La2Ni5Si4 (Fmmm) by r2SCAN → mean Bader charge (La) 1.51 e, mean Bader charge (Ni) -0.62 e, mean Bader charge (Si) 0.02 e
La2PdPtAl2 (Pmc21) by r2SCAN → states at the Fermi level 0.38 per eV per atom
TbCr6Ge6 (Amm2) by r2SCAN → volume 15.8 Å³ per atom
CoRhCuGe (F-43m) by r2SCAN → electrons per atom (filled shells, Ge 4s) 1.4, band centre from the Fermi level (filled shells, Ge 4s) -10.13 eV, electrons per atom (filled shells, Ge 4p) 3.0, band centre from the Fermi level (filled shells, Ge 4p) -4.80 eV
LaHfZn17 (R3m) by r2SCAN → states at Fermi level with spin-orbit coupling 0.18 per eV per atom, cohesive energy with spin-orbit coupling 2.04 eV/atom
Y2Pd3ZnGe4 (P-4m2) by r2SCAN → nearest neighbours (Pd–Ge) 2.43 Å, nearest neighbours (Zn–Ge) 2.55 Å, nearest neighbours (Y–Ge) 3.10 Å
Ta6NiSn2 (P-62m) by r2SCAN → states at Fermi level with spin-orbit coupling 0.55 per eV per atom
wurtzite HgS (P63mc) by r²SCAN+rVV10 → mean Bader charge (Hg) 0.60 e, mean Bader charge (S) -0.60 e
Cr4AlSi (P4/mmm) by r2SCAN → nearest neighbours (Cr–Cr) 2.50 Å, nearest neighbours (Cr–Si) 2.51 Å, nearest neighbours (Cr–Al) 2.61 Å
SrZn4Si3 (P4/mmm) by r2SCAN → states at the Fermi level 0.24 per eV per atom
Rb2CdCr2O8·2H2O (P-1) by r2SCAN → bulk modulus 33 GPa
In3UCl7 (Cm) by r²SCAN+U → formation energy -1.48 eV per atom
La2Rh3Al9 (C2/c) by r2SCAN → formation energy -0.83 eV per atom
LiTl3U2Se6 (C2/m) by r²SCAN+rVV10 → spin polarisation of current 100 %
CrFeB (C2/m) by r2SCAN → magnetic moment 0.00 μB per atom
C8H6N4 (P-1) by HSE06 → calculated least direct gap 4.27 eV, calculated band gap with spin-orbit coupling 4.21 eV
Hf3PtAl3Ge2 (P-62m) by r2SCAN → mean interband ε2 from 800 to 2500 nm 31
SrZn4Ga3 (P4/mmm) by r2SCAN → bulk modulus 64 GPa
Mg6Sn2Ge (P-3m1) by r2SCAN → calculated least direct gap 0.62 eV, calculated band gap with spin-orbit coupling 0.11 eV
Ru9Al3B8 (P-62m) by r2SCAN → electrons per atom (filled shells, Ru 4d) 7.2, band centre from the Fermi level (filled shells, Ru 4d) -3.38 eV, electrons per atom (filled shells, Al 3p) 1.9, band centre from the Fermi level (filled shells, Al 3p) -4.68 eV, electrons per atom (filled shells, B 2p) 2.4, band centre from the Fermi level (filled shells, B 2p) -5.70 eV
C12H8P8 (P-1) by r²SCAN+rVV10 → electron mass (at 4° from c) 0.69 m_e, electron mass (at 5° from the normal to the bc plane) 2.0 m_e, electron mass (at 4° from b) 13 m_e
TiWMnFe (F-43m) by r2SCAN → permittivity at 633 nm (ε1) 13, permittivity at 633 nm (ε2) 42
TaV2Mo6 (P-1) by r2SCAN → interband ε2 (3 eV) 23, interband ε2 (5 eV) 16
Ti2Sn3 (Cmce) by r2SCAN → interband ε2 (0.5 eV) 54, interband ε2 (0.75 eV) 49, interband ε2 (1 eV) 43, interband ε2 (1.25 eV) 37, interband ε2 (1.5 eV) 32, interband ε2 (2 eV) 23